{"compound": "orthorhombic Ca₈Bi₃SbO₂", "space_group": "Amm2", "method": "HSE06", "volume [Å³/atom]": 26.4}